Simulation summary

monoclinic RaVF₆ (radium vanadium fluoride) (space group C2/m) was studied in r²SCAN+U, where its effective density of valence states at 300 K equals 5.6e+20 per cm³, its distance to the next valence band of its spin equals 2.37 eV and its distance to the valence top of the other spin equals 2.46 eV. Within DFT (r2SCAN), triclinic GdMoO₄Br (space group P1̄) is found to have an effective density of valence states at 300 K of 2.1e+20 per cm³, a distance to the next valence band of its spin of 0.62 eV and a distance to the valence top of the other spin of 0.03 eV. Within r²SCAN+rVV10, monoclinic C₁₄H₉CuNO₅ (space group P2₁) is found to have an effective density of valence states at 300 K of 1.3e+21 per cm³, a distance to the next valence band of its spin of 0.00 eV and a distance to the valence top of the other spin of 0.33 eV. C5H10Cl2CuN4 (space group P-1) was studied in r²SCAN+rVV10, where its effective density of valence states at 300 K equals 1.5e+21 per cm³, its distance to the next valence band of its spin equals 0.09 eV and its distance to the valence top of the other spin equals 0.00 eV. Within DFT (r2SCAN), trigonal Rb₃GdV₂O₈ (rubidium gadolinium vanadium oxide) (space group P3̄m1) is found to have an effective density of valence states at 300 K of 1.2e+21 per cm³, a distance to the next valence band of its spin of 0.00 eV and a distance to the valence top of the other spin of 0.00 eV. Within r²SCAN+U, monoclinic Ba₅Co₄MnO₁₄ (barium cobalt manganese oxide) (space group P2₁) is found to have an effective density of valence states at 300 K of 3.7e+20 per cm³, a distance to the next valence band of its spin of 0.00 eV and a distance to the valence top of the other spin of 0.12 eV. Within r²SCAN+rVV10, ScPuCl6 (space group C2/m) is found to have an effective density of valence states at 300 K of 2.2e+21 per cm³, a distance to the next valence band of its spin of 0.13 eV and a distance to the valence top of the other spin of 2.14 eV. Within r²SCAN+U+rVV10, Tl2GaTiCl6 (space group P-1) is found to have an effective density of valence states at 300 K of 1.7e+20 per cm³, a distance to the next valence band of its spin of 0.63 eV and a distance to the valence top of the other spin of 0.63 eV. Within r²SCAN+U, orthorhombic WPO₅ (space group P2₁2₁2₁) is found to have an effective density of valence states at 300 K of 1.3e+20 per cm³, a distance to the next valence band of its spin of 0.00 eV and a distance to the valence top of the other spin of 2.83 eV. Within r²SCAN+U, VO2 (space group Cc) is found to have an effective density of valence states at 300 K of 1.7e+20 per cm³, a distance to the next valence band of its spin of 0.00 eV and a distance to the valence top of the other spin of 1.68 eV. monoclinic Na₂CaNpO₄ (sodium calcium neptunium oxide) (space group P2/m) was studied in DFT (r2SCAN), where its effective density of valence states at 300 K equals 4.7e+20 per cm³, its distance to the next valence band of its spin equals 0.07 eV and its distance to the valence top of the other spin equals 2.33 eV. Within r²SCAN+rVV10, Tl3Pu2TiTe6 (space group C2/m) is found to have an effective density of valence states at 300 K of 4e+18 per cm³, a distance to the next valence band of its spin of 0.17 eV and a distance to the valence top of the other spin of 0.10 eV. Within r²SCAN+U, rhombohedral K₄MnF₆ (potassium manganese fluoride) (space group R3̄c) is found to have an effective density of valence states at 300 K of 1.9e+21 per cm³, a distance to the next valence band of its spin of 0.00 eV and a distance to the valence top of the other spin of 2.97 eV. orthorhombic Ra₂Cd(PO₄)(P₂O₇) (space group Imm2) was studied in DFT (r2SCAN), where its effective density of valence states at 300 K equals 4.1e+20 per cm³, its distance to the next valence band of its spin equals 0.00 eV and its distance to the valence top of the other spin equals 0.07 eV. rhombohedral Pu₃PN₃ (space group R3̄) was studied in DFT (r2SCAN), where its effective density of valence states at 300 K equals 9.5e+19 per cm³, its distance to the next valence band of its spin equals 0.09 eV and its distance to the valence top of the other spin equals 0.71 eV. orthorhombic CsMgTiF₆ (cesium magnesium titanium fluoride) (space group Imma) was studied in r²SCAN+U, where its effective density of valence states at 300 K equals 2.4e+21 per cm³ and its distance to the next valence band of its spin equals 0.00 eV. cubic SrIrF₆ (strontium iridium fluoride) (space group Fm3̄m) was studied in DFT (r2SCAN), where its effective density of valence states at 300 K equals 1.4e+21 per cm³, its distance to the next valence band of its spin equals 0.00 eV and its distance to the valence top of the other spin equals 0.26 eV. Within r²SCAN+U, orthorhombic Rb₂KCrOF₅ (space group Fmm2) is found to have an effective density of valence states at 300 K of 4.9e+20 per cm³, a distance to the next valence band of its spin of 1.26 eV and a distance to the valence top of the other spin of 1.81 eV. Within DFT (r2SCAN), monoclinic Na₃NbF₇ (sodium niobium fluoride) (space group Cm) is found to have an effective density of valence states at 300 K of 1.6e+21 per cm³. tetragonal VSbO₄ (space group I4₁md) was studied in DFT (r2SCAN), where its effective density of valence states at 300 K equals 1.6e+20 per cm³, its distance to the next valence band of its spin equals 0.00 eV and its distance to the valence top of the other spin equals 2.30 eV. Within r²SCAN+U, monoclinic MnP₃O₉ (space group Cc) is found to have an effective density of valence states at 300 K of 1.1e+21 per cm³, a distance to the next valence band of its spin of 0.00 eV and a distance to the valence top of the other spin of 0.52 eV. Within r²SCAN+rVV10, triclinic LiNpSn₂Cl₈ (lithium neptunium tin chloride) (space group P1̄) is found to have an effective density of valence states at 300 K of 4.5e+20 per cm³, a distance to the next valence band of its spin of 0.08 eV and a distance to the valence top of the other spin of 1.25 eV. triclinic Ag₂CoAlF₇ (silver cobalt aluminum fluoride) (space group P1̄) was studied in r²SCAN+U, where its effective density of valence states at 300 K equals 5.5e+20 per cm³, its distance to the next valence band of its spin equals 0.02 eV and its distance to the valence top of the other spin equals 0.01 eV. Within r²SCAN+U+rVV10, monoclinic RbCoVCl₆ (rubidium cobalt vanadium chloride) (space group C2) is found to have an effective density of valence states at 300 K of 2.2e+20 per cm³, a distance to the next valence band of its spin of 0.05 eV and a distance to the valence top of the other spin of 0.52 eV. Within DFT (r2SCAN), hexagonal SrPuN₂ (strontium plutonium nitride) (space group P6₃/mmc) is found to have an effective density of valence states at 300 K of 6.8e+19 per cm³, a distance to the next valence band of its spin of 0.26 eV and a distance to the valence top of the other spin of 1.03 eV. Within r²SCAN+U, monoclinic LiVF₄ (lithium vanadium fluoride) (space group P2₁/c) is found to have an effective density of valence states at 300 K of 6e+20 per cm³ and a distance to the next valence band of its spin of 0.00 eV. Rb4Y3USe8 (space group R-3m) was studied in r²SCAN+rVV10, where its effective density of valence states at 300 K equals 7.9e+19 per cm³, its distance to the next valence band of its spin equals 0.00 eV and its distance to the valence top of the other spin equals 2.08 eV. Within r²SCAN+rVV10, monoclinic Cs₂Ce₂PaS₆ (cesium cerium protactinium sulfide) (space group C2/m) is found to have an effective density of valence states at 300 K of 4.7e+20 per cm³, a distance to the next valence band of its spin of 0.20 eV and a distance to the valence top of the other spin of 2.34 eV. monoclinic TlTi₂Cl₆ (thallium titanium chloride) (space group C2/m) was studied in r²SCAN+U+rVV10, where its effective density of valence states at 300 K equals 4.5e+20 per cm³, its distance to the next valence band of its spin equals 0.42 eV and its distance to the valence top of the other spin equals 2.11 eV. Within DFT (r2SCAN), NaAg2EuF8 (space group I422) is found to have an effective density of valence states at 300 K of 9e+20 per cm³, a distance to the next valence band of its spin of 0.00 eV and a distance to the valence top of the other spin of 0.53 eV. Within DFT (r2SCAN), AgBi6O4(AsO4)4 (space group P-1) is found to have an effective density of valence states at 300 K of 4.4e+20 per cm³, a distance to the next valence band of its spin of 0.26 eV and a distance to the valence top of the other spin of 0.27 eV. Within r²SCAN+U, rhombohedral Mn₂Fe₃V(PO₄)₆ (space group R3) is found to have an effective density of valence states at 300 K of 5.1e+20 per cm³, a distance to the next valence band of its spin of 0.00 eV and a distance to the valence top of the other spin of 0.38 eV.